* HgAlTlSnBr4 in Cm: PET-MAD-S 1.6 (machine-learned potential) (remark: doubtful: it relaxed to a cell whose proportions differ from the given one's by over 8%) transverse acoustic velocity vT in polycrystalline form 1.100 km s⁻¹, elastic Debye temperature θD 114.7 K
* ordered Ge0.5Si0.5O2 in Cmmm, at 6 GPa: PBEsol (remark: without LO-TO splitting) highest Γ-point phonon frequency 908 cm^-1
* NaH2I in P2_1/m: r2SCAN+D4 (remark: doubtful) direction-averaged hole mass mh (harmonic mean) 1.304 mₑ
* Mg6ZnGa in Pm-3: PBEsol intrinsic resistivity at 300 K 15.8 μΩ cm
* SrRu2BGe2 in P4/mmm: PET-OMAD-S (machine-learned potential) formation energy -0.48 eV/atom
* Ba2FeTaO6 (barium iron tantalate) in Fm-3m, on the lattice of Ba2AlTaO6: PBEsol+DMFT calculated energy gap 2.96 eV
* MgCd2Te3 in Cmc21, -0.75% uniaxial strain along [001]: PBEsol calculated energy gap 1.30 eV
* La4Au3Ge in Pmm2: HISS calculated energy gap 0.00 eV